freestanding ZrO2 membrane with (100) faces and 6 cation layers, derived from the cubic Fm-3m polymorph, 26 Å² surface cell, 2 H2O added to each of the top and bottom faces; r²SCAN+rVV10 (remark: not checked against measurements; the film left that phase as it relaxed, and what it became depends on the search; sensitive to the arrangement of H; the k-mesh can miss a band edge); ionisation potential referenced to the higher of the two faces' vacuum levels 5.93 eV; ionisation energy on the lower-vacuum-level side 5.89 eV; EA (higher-vacuum-level surface) 1.43 eV; electron affinity (EA) on the lower-vacuum-level side 1.39 eV; theoretical band gap (counting any surface states) 4.5 eV
α-cristobalite SiO2(101) surface with 4.9 single silanol groups per nm², band of the bend of OH bonded to Ru and Si (one mode per cell) at the reacting site before the step O-Ru(C5H5)* + HCOOH → O-Ru(O2CH)* + CpH (earlier: RuCp2 binds at O-H and loses Cp as CpH), 1.6 nm² surface cell; PBEsol (remark: such values missed their lab check in r2SCAN+rVV10); ν̃_harm 939 1/cm
O-vacancy defect in a-In-Ga-Zn-O of metal composition In:Ga:Zn = 1:3:2 (atomic); HISS (remark: a learned potential made the glass; not checked against measurements; in r2SCAN it would probably ionise first at some sites; a larger cell would probably lower r2SCAN's barrier at some sites); σ over sites of the lowest single-hop barrier for vacancy migration, charge 0 0.58 eV
ferroelectric orthorhombic hafnium oxide, zirconium atom occupying a hafnium lattice site paired with a silicon atom occupying a hafnium lattice site, charge +1, spin 1/2, about C1 symmetry, nucleus: Zr with 7 O at 2.00 to 2.71 Å, part of the defect, 2.71 Å from the atom with the most spin; PBEsol on HSE06 geometries (remark: the electron may be partly the host's own; the isotropic part lacks core polarization); ⁹¹Zr dipolar hyperfine term T (A∥ = a_iso + 2T) -0.39 MHz
Fe-doped wurtzite AlN with Fe on 8.33% of cation sites, zero stress, single Al44Fe4N48 SQS, monodomain state; PBEsol (remark: the same calculation in r2SCAN+rVV10 missed its lab check; the gap is narrow, which makes responses unsure); piezo coefficient d33 6.2 pm/V; piezo coefficient d31 -2.6 pm/V; piezo coefficient d15 -3.0 pm/V; effective piezoelectric coefficient d33,f of a clamped film along c 4.44 pm/V
ordered Hf0.5Zr0.5O2 (space group #7), hydrogen interstitial paired with a tungsten atom occupying a hafnium lattice site, polar orthorhombic phase, Hf and Zr in alternate (001) planes, charge 0, spin 1/2, about C1 symmetry, nucleus: O with 1 H at 2.08 Å, 1 W at 2.12 Å, 2 Zr at 2.14 to 2.32 Å and 1 Hf at 2.15 Å, 2.12 Å from the atom with the most spin; HSE06; ¹⁷O Fermi contact term 3.45 MHz; A_dip(¹⁷O) (A∥ = A_iso + 2A_dip) -3.85 MHz; e²qQ/h for ¹⁷O -3.69 MHz; electric field gradient asymmetry parameter 0.52; site spin magnetisation (Voronoi-cell integration) 0.021 electrons; integrated p spin density inside the atomic PAW sphere 0.001 electrons
4H-SiC(000-1), with one H on each top C atom, etch step (*Si)3CH + H2O(g) → (*Si)2CH2 + *Si(OH) (H2O breaking the C-Si back bond), 0.98 nm² cell; rev-vdW-DF2//r²SCAN+rVV10 (remark: not checked against measurements; on the hexagonally stacked one of this polytype's two terraces); initial-state adsorption energy E_ad (negative for binding) -0.14 eV
amorphous indium zinc oxide with an atomic In:Zn ratio of 1:2, 13 O atoms (those within 4 Å of the defect) at an O vacancy holding one H (charge -1; as H on metal; the missing O was bonded to 3 In and 1 Zn; nearest metals In at 2.2 Å, In at 2.2 Å, Zn at 2.3 Å, In at 2.3 Å and In at 3.1 Å); r2SCAN (remark: not checked against measurements; a learned potential made the glass; it may ionize in a larger cell; metals trap two of the electrons, and in HSE06 such forms are almost never as stable as charge +1; without the cell's charged background, about 0.2 eV higher per unit of positive charge); initial-state ⟨E_B(defect) − E_B(no defect)⟩ for the O 1s level of the same atoms 0.00 eV
amorphous Ta3N5 network, reaction Ta-N + CH3OH → Ta-OCH3 + H-N of one molecule with one Ta-N bond, post-reaction structure, one 1.98 Å bond selected for a low transition state, 5 N on the attacked Ta, 3 Ta on the leaving N, angles to that bond at N of 95° and 159°; r²SCAN+rVV10 (remark: a learned potential made the glass; the attacked bond doesn't fully break); attacked-Ta Bader charge 2.65 e; net atomic charge of the leaving N from Bader analysis -1.54 e; net Bader charge on the reacting molecule's O -1.21 e; net Bader charge on the transferring H 0.44 e
non-crystalline In–Ga–Zn oxide with [In]:[Ga]:[Zn] = 1:2:1, In atom (bonded to 6 O at 2.15 to 2.30 Å), no defects, quench #6; r2SCAN (remark: such values missed their lab check, which had only other elements; a learned potential made the glass); quadrupole coupling constant C_Q of ¹¹⁵In 199 MHz; quadrupolar asymmetry parameter η_Q 0.34
Si(100)-(2×1), with one H on each dimer atom, reaction Si-H* + W(NtBu)2(NMe2)2 → Si-NMe2* + WH(NtBu)2(NMe2) (ligand's swap with surface hydrogen), 1.18 nm² cell; HSE06-D3(BJ)//r²SCAN+rVV10 (remark: its k-points omit Γ, so the gap may be too wide); theoretical initial band gap E_g of the thin slab with its surface states 2.12 eV; highest occupied orbital energy E_HOMO of the unreacted slab (vacuum level at zero) -5.51 eV; vacuum-referenced LUMO level of the slab prior to the reaction -3.39 eV; theoretical E_gap (thin slab, incl. surface states, TS) 2.06 eV; theoretical energy gap of the reacted thin slab including surface states once any gaseous product has left 2.05 eV; highest occupied level of the slab relative to the vacuum level after the reaction and removal of any gaseous product -5.17 eV
the gas-phase protolysis GeCl2(NH2)2 + NH3 → GeCl(NH2)3 + HCl; transition-state theory with Eckart tunneling on ωB97M-V//ωB97X-D3(BJ) (remark: this method missed its lab check on rates); log10 of the per-collision reaction probability at 100 °C in the high-pressure limit -8.5; log10 of the per-collision reaction probability at 200 °C in the high-pressure limit -7.7; log10 of the per-collision reaction probability at 300 °C in the high-pressure limit -7.2; log10 of the per-collision reaction probability at 400 °C in the high-pressure limit -6.8
amorphous indium zinc oxide with an atomic In:Zn ratio of 5:1, Zn atom (neighbours O at 1.93, 1.98, 1.98 and 2.11 Å; nearest metal Zn at 3.15 Å; 4.17 Å from the defect) at interstitial H (charge 0; as H on metal; nearest metals Zn at 1.8 Å, In at 2.2 Å, In at 2.8 Å, In at 3.0 Å and Zn at 3.1 Å); HSE06 on r²SCAN geometries (remark: a learned potential made the glass; the structure isn't a minimum in HSE06; this form is never the stable one in HSE06); integrated s spin density within the atom's PAW sphere -0.002 electrons; p component of the local spin magnetization in the PAW sphere 0.005 electrons; d spin density integrated over the atom's PAW sphere 0.015 electrons
bixbyite indium oxide, magnesium atom occupying an indium lattice site, In site in a shell of 6 O, mean radius 2.19 Å, charge states 0 and -1 with net moments of 1 μB and 0 μB respectively, the -1 state being metastable; r2SCAN (remark: the same atoms are lower as another defect); mass-weighted displacement ΔQ between charge states 0 and -1 1.99 amu^½ Å; maximum ionic displacement between the 0 and -1 charge states 0.17 Å
c-boron nitride, hydrogen interstitial paired with a missing boron atom, charge state 0, S = 1, approximately C_3v symmetry; DD-PBE0 on HSE06 geometries; sum of B atomic spin populations -0.03 electrons; sum of H atomic spin populations 0.03 electrons; sum of N atomic spin populations 2.00 electrons
cubic boron arsenide, silicon atom occupying a boron lattice site paired with a carbon atom occupying an arsenic lattice site, charge 0, atom: Si with 1 C at 1.89 Å and 3 As at 2.33 Å, part of the defect; HSE06 ΔSCF on r²SCAN geometries (remark: such values missed their lab check; one k-point can split like atoms by about 0.3 eV; the frozen core may make Si's shifts 10 to 20% too large); Si 2p core-level binding energy shift relative to substitutional Si on the B site in charge state +1 -0.25 eV
decomposition of surface-bound CH3CH2I to surface-bound CH2CH2I and H on Mo(110) with 10.7 coadsorbed F atoms per nm², supercell area of 1.12 nm²; rev-vdW-DF2 (remark: not checked against measurements; the layer rearranges into a higher form than its reference, and a lower one may exist; an adsorbed state may be short-lived; the layer has a lower arrangement that the search missed); reaction energy at infinite separation of the adsorbed species -0.09 eV
the reaction Ti(CH3)Cl3* → Ti(CH3)Cl2* + Cl* on Si-terminated C54-TiSi2(111) precovered with 8.8 CH3 per nm², 1.36 nm² cell; harmonic transition-state theory on rev-vdW-DF2 (remark: this method missed its lab check on clean surfaces' barriers; the surface itself rearranges; an adsorbed state may be short-lived; it may split as it lands; the barrier may be too high, as the path starts above the reactants' lowest state; the layer rearranges into a higher form than its reference, and a lower one may exist; may include a further rebuilding of the surface; may be too fast, as any rise to the separated fragments isn't counted); base-10 logarithm of the forward reaction rate constant in s⁻¹ at 200 °C -10.4; base-10 logarithm of the forward reaction rate constant in s⁻¹ at 300 °C -6.6; base-10 logarithm of the forward reaction rate constant in s⁻¹ at 400 °C -4.0
amorphous indium zinc oxide with an atomic In:Zn ratio of 1:5, Zn atom (bonded to 4 O; 3.82 Å from the defect) at an O vacancy (charge +2; the missing O was bonded to 2 In and 2 Zn; nearest metals In at 2.4 Å, In at 2.5 Å, Zn at 2.6 Å, Zn at 2.6 Å and Zn at 3.4 Å); HSE06 on r²SCAN geometries (remark: such values missed their lab check; a learned potential made the glass); electric quadrupole interaction constant C_Q(⁶⁷Zn) 12.2 MHz
the reaction CH3CH2I* → C2H5* + I* on Cu(111); rev-vdW-DF2 (remark: this method missed its lab check; a structure isn't fully relaxed); reaction barrier measured from the adsorbed reactant 0.46 eV; transition-state energy relative to the gas-phase reactant -0.21 eV
periodic (101) heterostructure of rutile-structured TiO2 and ZrO2, 1 and 3 cation planes in turn, stress-free, space group Pc, the ideal rutile cell's axes, single domain at 0 K and fixed strain; PBEsol (remark: the same calculation in r2SCAN+rVV10 missed its lab check; the cell is polar, so this may be a frozen ferroelectric's response; undoped rutile TiO2 comes out much too soft); lowest principal static dielectric constant 34.4; intermediate principal static dielectric constant 41.9; largest eigenvalue of the static dielectric tensor 45.9
borosilicate glass with four B to 15 Si (modelled as Si30B8O72), one triplet O2 molecule, at one cell's lowest site, centred 3.22 Å from the nearest atom of the undisturbed glass, closest contact O to B 3.16 Å, at rest; r²SCAN+rVV10 (remark: the glass is a bond-switching model; the search can miss sites where the gas takes an electron or reacts); maximum guest harmonic frequency in the frozen-host approximation 1630 1/cm; rigid-host harmonic frequency ω of guest mode 2 (in descending order of frequency) 70 1/cm; 3rd highest harmonic normal-mode frequency of the gas species with the glass network fixed 60 1/cm; ω_harm of the guest (4th highest mode, fixed host) 50 1/cm; ω_harm of the guest (5th highest mode, fixed host) 40 1/cm; ω_harm of the guest (6th highest mode, fixed host) 40 1/cm
amorphous In-Ga oxide (In:Ga = 3:1), In atom (bonded to 6 O at 2.08 to 2.25 Å), defect-free, quenched sample 7; HSE06 on r²SCAN geometries (remark: such values missed their lab check, which had only other elements; a learned potential made the glass); quadrupole coupling constant C_Q of ¹¹⁵In 149 MHz
clean GaAs(110), strained by −3.0% in its plane, reaction AsH3(g) → AsH2* + H* (dissociative adsorption; AsH2 goes to the Ga atom and H to the As atom) at two bonded surface atoms (bare Ga and bare As), 1.27 nm² cell; r²SCAN+rVV10 (remark: this method missed its lab check on barriers); activation energy with respect to the adsorbed reactant 1.20 eV; E_TS relative to separated reactants 0.56 eV; E_a,rev 0.64 eV